tetragonal HfPd₂Si₂ (space group I4/mmm) | DFT-r2SCAN | interband contribution to ε_2 at 3 eV: 13 | interband contribution to ε_2 at 5 eV: 10
KNpSnCl6 (space group P-31c) | r2SCAN+rVV10 | energy above hull (E_hull): 84 meV/atom | atomisation energy per atom: 3.89 eV atom⁻¹ | crystallographic density D_x: 3.47 g/cm^3 | formation enthalpy with spin-orbit coupling: -1.947 eV atom⁻¹
Ca5Ni6Ge6 (space group Im-3m) | DFT-r2SCAN | formation energy per atom: -0.5 eV atom⁻¹
monoclinic Ca₂MoNpO₆ (space group P2₁/c) | r2SCAN+U | 2p-projected electron count per O site in the occupied bands: 4.9 | barycentre of the filled part of the O 2p band referenced to the valence band edge E_v: -3.72 eV
orthorhombic Cs₂O₉P₂U (space group Pmmn) | DFT-r2SCAN | m_h* along b: 4.7 m₀ | hole effective mass along [100]: 11 m₀ | effective mass of holes in the c direction: 13 m₀
Pt3Zn2Al (space group P-3m1) | DFT-r2SCAN | Al quadrupolar coupling constant C_Q (absolute value): 1.79 MHz | max. NQR freq. (Al): 0.537 MHz
monoclinic AlSr₂Te₄ (space group P2₁/m) | r2SCAN+rVV10 | electronic density of states N(E_F) with SO coupling: 0.06 per eV per atom
hexagonal AlGaMg₁₄ (space group P6̄m2) | DFT-r2SCAN (remark: metallic, and in good metals electrons carry most of the heat) | Pugh ratio (K/G): 1.98 | compressional wave velocity: 5.83 km/s | transverse wave speed c_T: 3.20 km/s | mean sound speed: 3.57 km/s | Debye characteristic temperature: 382 K | minimal lattice thermal conductivity (k_min): 0.88 W m-1 K-1
triclinic MgMoO₄·H₂O (space group P1̄) | DFT-r2SCAN | 11 component of the elastic stiffness tensor in Voigt notation: 92.0 GPa | 12 component of the elastic stiffness tensor in Voigt notation: 40.7 GPa | 13 component of the elastic stiffness tensor in Voigt notation: 16.3 GPa | 22 component of the elastic stiffness tensor in Voigt notation: 122 GPa | 23 component of the elastic stiffness tensor in Voigt notation: 36.9 GPa | 33 component of the elastic stiffness tensor in Voigt notation: 104 GPa
monoclinic uranyl iodate (UO₂(IO₃)₂) (space group P2₁/c) | DFT-r2SCAN | shear modulus μ: 20.4 GPa | Young's modulus: 49.0 GPa | Poisson's coefficient ν: 0.20 | crystallographic density D_x: 5.75 g/cm^3 | bulk modulus −V(∂P/∂V): 24.5 GPa | universal anisotropy index (5G_V/G_R + K_V/K_R − 6): 4.9; vs observed: UO2(IO3)2 (phase not stated): density = 5.22 g/cm³ (291 K)
rhombohedral Bi₂Pb₆S₇Se₂ (space group R3̄m) | r2SCAN+rVV10 | formation energy per atom: -0.6 eV atom⁻¹
tetragonal Fe₄Ir (space group I4/m) | DFT-r2SCAN | small-sphere absorption in water over the 400–700 nm range: 13 μm²/μm³ | small-sphere absorption in water over the 700–1350 nm range: 4.4 μm²/μm³